DFT results

Task: estimate the r2SCAN+rVV10 result for near-interface regular Si–O bond, a-Y2O3 on a-SiO2 (0.7 Å into the amorphous SiO2 from interface 1, total charge 0, reaction: among the atoms of Si-O + a free H atom, a step that breaks Y-O, Y-O and Si-O and forms Y-O, Y-O, Y-O and O-H) (remark: one path at one site in one model; an end point may not be fully relaxed; may include a change elsewhere in the stack; not checked against measurements).
Answer: initial-state total energy relative to the neutral site and atomic H in vacuum 0.01 eV and final-state energy referenced to the neutral site and a free hydrogen atom -0.47 eV

Q: What does HISS give for an O vacancy near the interface of SiO2 on Si(001) (model 3) (5.7 Å into the amorphous SiO2 from interface 1, total charge 0, reaction: Si-Si + a free H atom → Si• + H-Si, or a bridge of H) (remark: one path at one site in one model; not checked against measurements)?
A: The initial-state total energy relative to the neutral site and atomic H in vacuum is 0.02 eV, the relative energy of the transition state, referenced to the neutral site plus a free H atom is 0.07 eV and the final-state energy referenced to the neutral site and a free hydrogen atom is -2.07 eV.